PET-MAD-S 1.6 (machine-learned potential) gives Cu$_{6}$Pt (10$\bar{1}$1) (R$\bar{3}$m) (slab thickness = 6.9 Å) a surface energy of 1.70 J/m2.

GAM predicts that Hg$_{2}$ZnMgSeTe$_{3}$ (Pmm2) has a bulk modulus of 31 GPa.

vdW-DF3-opt1 predicts that a $\mathrm{Cd_{Ga}}$ center (site 2 of 5) in Ga$_{7}$PdY$_{2}$ (P$\bar{4}$m2) (sublattice concentration 1/28) has a density of states within about 0.4 eV of the Fermi level of 0.314 states/eV per atom.

HSEsol gives Mo$_{3}$Nb$_{2}$Ta (010) (Amm2) (slab thickness = 8.0 Å) (remark: doubtful: it includes the strain energy of another functional's geometry) a surface energy of 3.46 J/m2.

HSE06 gives N substituting for O in a sheet of CrOCl (25% N) (remark: doubtful) an electron affinity of 6.53 eV.

PBEsol gives a neutral $\mathrm{Sb_{I}}$ center in MnKSbI$_{6}$ (P312) (27-atom supercell, referenced to the pure elements) a formation energy of 2.42 eV.

PBEsol predicts that a neutral $\mathrm{V_{Al}}$ center (14-fold site) in Al$_{3}$Co$_{4}$Ti$_{2}$ (P$\bar{3}$m1) (36 atoms per supercell) has a density of states within about 0.4 eV of the Fermi level of 0.690 states/eV per atom, a net spin moment of the cell of 0.000 μB and a largest spin moment on one atom of 0.000 μB.

PBEsol predicts that a neutral $\mathrm{V_{Ga}}$ center (site 2 of 2) in AlGa$_{2}$In$_{3}$P$_{6}$ (Pm) (24-atom supercell, referenced to the pure elements) has a formation energy of 4.39 eV.

rVV10 predicts that a $\mathrm{Mg_{Hf}}$ center in 1T-hafnium ditelluride (sublattice concentration 1/9) has a substitution energy of 1.22 eV.

r2SCAN+SOC gives a neutral $\mathrm{La_{Mg}}$ center in Zn$_{4}$Cu$_{3}$La$_{2}$Mg (P$\bar{4}$m2) (40-atom supercell, referenced to the pure elements) (remark: doubtful: it includes the strain energy of another functional's geometry) a formation energy of 0.12 eV.

GAM gives Co$_{2}$Ir (C2/m) (remark: doubtful) a volume of 12.4 Å³/atom.

DD-RSH-CAM gives a $\mathrm{Zr_{La}}$ center in SnLa$_{2}$MgO$_{6}$ (R$\bar{3}$) (sublattice concentration 1/6) a theoretical widest gap near the Fermi level of 2.772 eV, a theoretical gap between filled and empty levels of 1.978 eV, a net spin moment of the cell of 1 μB and a largest spin moment on one atom of 0.369 μB.